First-principles data

When substitutional Pb on the Nb site in wolframite-type ScNbO4 [P2/c, no. 13] (substituted fraction x = 1/4) is calculated with r²SCAN, the lattice constant a is 4.857 Å, the lattice constant b is 5.735 Å, the lattice constant c is 5.167 Å, the mean distance from the doped site to its 6 nearest neighbours is 2.164 Å and the change in volume per atom is 3.075 %.

When a neutral interstitial F atom in MgZn5O6 [Pm, no. 6] (24-atom supercell) is calculated with r²SCAN, the largest shift of a host atom is 0.165 Å.

We ran LDA on Sc2Cu2In [P4/mbm, no. 127] and found that its density of states within about 0.2 eV of the Fermi level is 0.786 states/eV per atom.

When the (001) surface of Ca2W2N5 [C2/m] (22.8 Å film) is calculated with vdW-DF3-opt2, the work function is 3.19 eV.

When substitutional Ag on the Pd site in ScPdNiSi3 [C2/m, no. 12] (substituted fraction x = 1/8) is calculated with r²SCAN, the density of states within about 0.4 eV of the Fermi level is 0.370 states/eV per atom.

When substitutional Sn on the Ge site in Y4Ir7Ge6 [Im-3m, no. 229] (16.7% Sn-doped) is calculated with r²SCAN, the density of states within about 0.4 eV of the Fermi level is 0.335 states/eV per atom.

We ran PBEsol on ZrAu2Al2 (100) [P4/nmm, no. 129] (8.1 Å slab) and found that its density of states within about 0.2 eV of the Fermi level is 0.595 states/eV per atom.

When substitutional Ti on the In site in B1 InP (substituted fraction x = 1/16) is calculated with r²SCAN, the lattice constant a is 5.475 Å, the mean distance from the doped site to its 6 nearest neighbours is 2.597 Å and the change in volume per atom is -0.917 %.